| formula | symmetry | method | result |
|---|---|---|---|
| Hg1 Mg2 Sb2 | P3m1, no. 156 | r²SCAN with spin-orbit coupling | E<sub>inv</sub> (r2SCAN, negative for inverted bands) 0.25 eV |
| N1 Sc3 Tl1 | Pm-3m, no. 221 | r²SCAN | net spin moment 0.00 μB per atom |